DFT results

monoclinic HfO2 (space group P21/c), Ba on Hf's site next to a vacancy of O, on the O site with 3 Hf neighbours at a mean 2.08 Å, net spin 0 μB at charge -2 and 1 μB at charge -3
functional: HISS
remark: the host also self-traps holes; such values missed their lab check
spectral width of the emission at T = 0 K (h⁺ capture, initial q = -3): 0.50 eV

4H-SiC, missing Si atom neighboring N at the C position (VSi–NC), hk configuration, C(h) and Si(k) sites, total magnetic moment 2 μ_B for q = -1 and 1 μ_B for q = -2
functional: HISS
remark: such values missed their lab check
PL band width W(0 K) for electron capture by the -1 state: 0.42 eV
spectral width of the emission at T = 0 K (h⁺ capture, initial q = -2): 0.40 eV

alpha-Al2O3 (space group R-3c), Pb on Al's site, net spin 1 μB at charge 0 and 0 μB at charge -1
functional: DFT-r2SCAN
remark: such values missed their lab check
PL band width W(0 K) for electron capture by the 0 state: 0.66 eV
spectral width of the emission at T = 0 K (h⁺ capture, initial q = -1): 0.61 eV

beta-Ga2O3 (space group C2/m), Mg on Ga's site next to a vacancy of Ga, on the Ga site with 4 O neighbours at a mean 1.84 Å and the Ga site with 4 O neighbours at a mean 1.84 Å, net spin 2 μB at charge +2 and 1 μB at charge +1
functional: DD-r²SCAN
remark: the same atoms are lower as another defect; such values missed their lab check
PL band width W(0 K) for electron capture by the +2 state: 0.61 eV

wurtzite AlN, Hf at the Al position (HfAl), overall spin moment 1 μB when the defect charge is 0, 2 μB when it is -1
functional: DFT-r2SCAN
remark: the spin is unsure; such values missed their lab check
spectral width of the emission at T = 0 K (h⁺ capture, initial q = -1): 0.52 eV

β-Si₃N₄ (space group P6₃/m), interstitial H neighboring a missing Si atom (Hᵢ–v_{Si}), net magnetization 0 μB (q = -1), 1 μB (q = -2), metastable geometry for q = -1
functional: DD-r²SCAN
remark: a lower electronic state was found; one charge is never the lowest (negative U); such values missed their lab check
PL band width W(0 K) for electron capture by the -1 state: 0.52 eV